Computed values

- MoCl4* on Mo3Si(110) (Si-terminated) with 14.8 H per nm² pre-adsorbed, simulation cell of 1.35 nm² in the surface plane: rev-vdW-DF2 (remark: an adsorbed state may be short-lived) shortest interfacial Mo–Si bond, adsorbate Mo to surface Si 2.28 Å, shortest bond from adsorbate Mo to surface Mo 3.05 Å, shortest interfacial Cl–Mo bond, adsorbate Cl to surface Mo 2.53 Å, longest intra-adsorbate Mo-Cl bond length 2.44 Å
- diffusion of the pair of substitutional C and a vacancy on N sites along the Σ5 (310)[001] symmetric tilt grain boundary in rock-salt TiN: RPBE (remark: not checked against measurements) energy of the defect at the boundary minus that of the same defect in bulk TiN -0.38 eV
- ordered Mg0.5Zn0.5Se (P-4m2, no. 115), substitutional Sb on the Se site (Sb_{Se}), ordered alloy: r2SCAN+rVV10 r_min(Sb–Zn), charge state q = +3 2.60 Å, antimony displacement from the lattice site in the +3 charge state 1.70 Å, r_min(Sb–Zn), charge state q = +2 2.62 Å, antimony displacement from the lattice site in the +2 charge state 0.91 Å
- As at the Σ19 (116)[1-10] symmetric tilt grain boundary in bcc Mo, one solute atom per 0.61 nm²: r²SCAN (remark: only its sign was checked against measurements) change in ideal work of separation per segregant atom, Rice-Wang thermodynamic model, segregant remaining at its as-fractured site (negative if embrittling) -1.33 eV, Δ(2γ_int), solute left at its as-cleaved site -0.35 J/m²
- copper (Cu) (Fm-3m, no. 225), ordered substitutional alloy with Li occupying 1/16 of the Cu sites, neutral Cu15Li cell of space group Im-3m, uniaxial tension along [110], other stress components relaxed: r²SCAN d(Cu–Li) of the most stretched bond at tensile strain ε = 8.1% 2.751 Å, d(Cu–Li) of the most stretched bond at tensile strain ε = 8.8% 2.767 Å, d(Cu–Li) of the most stretched bond at tensile strain ε = 10% 2.797 Å
- Si dangling bond (backed by three C) with added SH near the interface of SiO2 on the polar faces of 4H-SiC (model 3), 0.7 Å from the SiO2/4H-SiC(0001) Si-face interface (interface 1), on the 4H-SiC side: r²SCAN (remark: one site in one model; the site was built around H, so may be tight; a lower structure may be missing; its depth differs with its charge; not checked against measurements) binding energy (positive if bound) relative to a free SH radical, charge 0 before and after 3.48 eV, binding energy (positive if bound) relative to a free SH radical (Fermi level at the VBM of 4H-SiC) 2.41 eV, binding energy (positive if bound) relative to a free SH radical (Fermi level at mid-gap of 4H-SiC) 3.48 eV, binding energy (positive if bound) relative to a free SH radical (Fermi level at the CBM of 4H-SiC) 3.32 eV
- 4-cation-layer (0001) free-standing slab of La2O3 in the hexagonal P-3m1 phase, hkl for a 3.9 × 3.9 × 6.1 Å cell, 2×2 in-plane cell, +1 H2O per face per 53 Å²: r2SCAN on r2SCAN+rVV10 geometries (remark: not checked against measurements; it may have no barrier to the lower form; sensitive to the arrangement of H; only metastable) size of the vacuum-level shift from one face to the other 0.00 eV
- the second transition state in the aqueous cleavage of the Si-O bond of Si(OH)3-OAl(OH)2(H2O) (a cluster model of a silicate of Al) by water (helped by H3PO4), 3 further explicit waters, etchant at 1 mol/L, associative path; at this point: H transfer: ωB97M-V/SMD//B3LYP-D4 WBI of the Si–O bond to the leaving group 0.40, q_IAO(leaving O) -0.86 e